Simulation summary

Crystal & Space group & Case & Functional & Remark & Result \\
\hline
C54 titanium digermanide & Fddd, no. 70 & Ru at infinite dilution & r²SCAN & it replaces Ti & dissolution energy at saturation 0.92 eV; volume change -4.2 Å³ per solute atom \\
SrLiP$_3$O$_9$ (0 1 1) surface & P-1, no. 2 & outermost layer Li, subsurface half a plane of O, SrO and O, from the bulk band edges & HSE & - & ionization energy 7.59 eV \\
ZrCa$_2$S$_4$ (1 0 0) surface & Pbam, no. 55 & outermost layer S, subsurface S and Ca & r²SCAN & - & γ$_{surf}$ 0.82 J/m2 \\
hexagonal La2O3 & P-3m1 & O vacancy, site 2d at 1/3 2/3 0.65 & HSE & further charges may be stable & no-phonon line energy for hole trapping by the defect in charge state +1 3.84 eV; structural relaxation energy after a defect of charge +1 captures a hole 1.14 eV; average phonon energy for hole capture in charge state +1 38 meV; Huang–Rhys factor S (lower bound, hole capture, q = +1) 29.7; classical nonradiative hole-trapping barrier (defect charge +1 before capture) 1.60 eV; luminescence peak if a centre of charge +1 captures a hole radiatively 2.70 eV \\
Zr$_2$AsTe$_2$ & R-3m, no. 166 & - & r2SCAN+rVV10 & - & calculated electronic band gap 0.00 eV \\
Hf (hafnium) & P6$_3$/mmc, no. 194 & (10-12) facet, outermost layer Hf, subsurface 2 Hf & r²SCAN & - & γ$_{surf}$ 1.84 J/m2 \\
Ti$_7$Ga$_2$O$_6$ (0 1 0) surface & C2/m, no. 12 & outermost layer Ti7Ga2O6, subsurface Ti7Ga2O6 & r²SCAN & - & E$_{vac}$ − E$_F$ 3.36 eV \\
C$_4$H$_6$HgN$_8$ (1 0 0) surface & I4$_1$/a, no. 88 & outermost layer half a plane of N, subsurface CH, from the bulk band edges & HSE & - & conduction band minimum below the vacuum level 2.28 eV \\
LiN$_3$ (lithium azide) & C2/m, no. 12 & (1 1 -1) facet, outermost layer N, subsurface LiN, from the bulk band edges & r²SCAN & - & conduction band minimum below the vacuum level 1.87 eV \\
BiSeAt & P3m1, no. 156 & - & HSE & - & calculated monolayer band gap 2.03 eV \\
LaTi0.75Cr0.25O3 & Pnma & random alloy & r2SCAN+U & - & formation energy per atom -3.48 eV per atom \\
defect chalcopyrite zinc thiogallate & - & Si on the Ga site, site 2c at 0 0.5 0.25 & r2SCAN with HSE06 band edges & further charges may be stable & number of unpaired electrons (q = +1) 0.00; number of unpaired electrons (q = 0) 1 \\
zinc-blende GaN & F-43m & Ga and N on each other's sites, charge: 0 & r²SCAN & - & antisite pair formation energy (nearby sites) 14.98 eV \\
Cd2GeSiAs4 & I-4 & neutral Cd vacancy, site 2c at 0 0.5 0.25, Cd-rich & r2SCAN+rVV10 & - & ΔE$_f$ 2.04 eV \\
PaCoTe$_2$ & R3m, no. 160 & - & HSE & - & calculated monolayer band gap 1.01 eV \\
Ti$_3$Ge (1 0 0) surface & I-4, no. 82 & outermost layer Ti, subsurface Ge and Ti & r²SCAN & - & γ$_{surf}$ 1.89 J/m2 \\